Computed values

Task: estimate the SevenNet-0 (machine-learned potential) result for Zn$_2$MgGe$_3$As$_6$ (space group C2, No. 5) (remark: without LO-TO splitting).
Answer: highest optical phonon frequency at Γ 273 1/cm

Task: estimate the r²SCAN result for ordered In$_{0.5}$Ga$_{0.25}$Al$_{0.25}$Sb$_{0.5}$P$_{0.5}$ (space group P1, No. 1).
Answer: harmonic average of the effective mass of holes over crystal directions 0.152 m0, frequency of the highest optical mode at Γ in the computed cell 410.7 1/cm and excess enthalpy over a mechanical mixture of I-4 In$_2$GaAlP$_4$ and I-4 In$_2$GaAlSb$_4$ 31.07 meV/atom